Computed values

Calculations on RbPrSe2 (space group R-3m) (+2.4% biaxial strain in the (10-10) plane, other dimensions held) with DFT (PBEsol) yield a net magnetization of 0.50 μB per atom.
With HSE06 hybrid DFT, we obtain for cubic Cl3CsMn (biaxially strained by +1.5% in the (001) plane) a net magnetization of 0.00 μB per atom.
Calculations on PtCuF4 (space group Immm) (+3% uniaxial strain along [100], other dimensions held) with HSE06 hybrid DFT (remark: doubtful: the k-mesh, or the interpolation on it, may be too coarse) yield a net magnetization of 0.11 μB per atom.
Calculations on C4TaTi2V3 (space group P-3m1, no. 164) (external pressure of 16 GPa) with r2SCAN meta-GGA yield a net magnetization of 0.22 μB per atom.
Calculations on Ag6HfMg3Ti2 (space group Cmmm, no. 65) ([100] axis strained by +2%, remaining dimensions unchanged) with MS-PBEl yield a net magnetization of 0.26 μB per atom.
With r2SCAN meta-GGA, we obtain for FePt5 (space group Cmmm, no. 65) ((001)-layered antiferromagnetic order) a net magnetization of 0.00 μB per atom.
Calculations on Rh2Si2U (space group I4/mmm, no. 139) with r2SCAN meta-GGA yield a net magnetization of 0.00 μB per atom.
With DFT (PBEsol), we obtain for AsCrOSi (space group Pmmn, no. 59) (UUDD spin arrangement) a net magnetization of 0.00 μB per atom.
With DFT-LDA, we obtain for Fe2InTi (space group P4/mmm, no. 123) a net magnetization of 0.68 μB per atom.
Calculations on NpCo2 (space group Fd-3m) (+1.5% biaxial strain in the (001) plane) with DFT (PBEsol) yield a net magnetization of 0.00 μB per atom.
With r2SCAN+rVV10, we obtain for NiO4V (space group C2/m, no. 12) a net magnetization of 0.17 μB per atom.
Calculations on CCr4Cu2N (space group Pmm2, no. 25) (-1.5% [001] uniaxial strain) with r2SCAN meta-GGA (remark: doubtful) yield a net magnetization of 0.07 μB per atom.
Calculations on VPdTe4 (space group Cm) with r2SCAN+rVV10 yield a net magnetization of 0.18 μB per atom.
With r2SCAN meta-GGA, we obtain for CoPtCu3Al3 (space group P4mm) (on the lattice of CoPtNi3Al3) a net magnetization of 0.08 μB per atom.
With optB88-vdW, we obtain for Co4Ga2MgTa (space group P4/mmm, no. 123) (+2.25% [110] uniaxial strain) a net magnetization of 0.12 μB per atom.
Calculations on Co3CuPt (space group R3m, no. 160) (external pressure of 10 GPa) with EV93 yield a net magnetization of 1.08 μB per atom.
Calculations on FeSi2Ti (space group Fm-3m, no. 225) with DFT (PBEsol) yield a net magnetization of 0.49 μB per atom.
With HSE06 hybrid DFT, we obtain for CuFeS2 (space group I-4) a net magnetization of 0.00 μB per atom.
Calculations on Co2HfNiO6 (space group R3, no. 146) (biaxially strained by +1.6% in the (0001) plane) with DFT (PBEsol) (remark: doubtful) yield a net magnetization of 0.20 μB per atom.
With MS2, we obtain for CrLiSe2 (space group R-3m, no. 166) a net magnetization of 0.75 μB per atom.
Calculations on Ti3CrC4 (space group Cmmm) with HSE06 hybrid DFT yield a net magnetization of 0.24 μB per atom.
With mTASK, we obtain for Cl5K2Ni (space group I4mm, no. 107) (keeping the Rb2NiCl5 lattice) a net magnetization of 0.12 μB per atom.
With DFT (PBEsol), we obtain for FeMnNi6 (space group P4/mmm, no. 123) (external pressure of 4 GPa) a net magnetization of 1.19 μB per atom.
Calculations on Co2Ga3Mn (space group P4/mmm, no. 123) (external pressure of 12 GPa) with BEEF-vdW yield a net magnetization of 0.38 μB per atom.
Calculations on MnPdS2 (space group R-3m, no. 166) with WC yield a net magnetization of 0.49 μB per atom.
With LDA (VWN), we obtain for FeIr3 (space group P6_3/mmc, no. 194) (keeping the WIr3 lattice) a net magnetization of 0.67 μB per atom.
Calculations on Ni5Pt4 (space group C2/m, no. 12) ((010)-layered antiferromagnetic order) with DFT (PBEsol) yield a net magnetization of 0.00 μB per atom.
Calculations on BiCo2O6Sb (space group R-3, no. 148) (ferromagnetic order) with DFT (PBEsol) yield a net magnetization of 0.60 μB per atom.
With DFT (PBEsol), we obtain for Ca6Eu (space group R-3, no. 148) a net magnetization of 1.07 μB per atom.
Calculations on AlFeGa4 (space group I4/mcm, no. 140) with DFT (PBEsol) yield a net magnetization of 0.07 μB per atom.
With OFR2, we obtain for Au3V (space group Pm-3m, no. 221) a net magnetization of 0.86 μB per atom.
With r2SCAN meta-GGA, we obtain for FeLiLu2O6 (space group R-3, no. 148) (120° spiral magnetic order) a net magnetization of 0.00 μB per atom.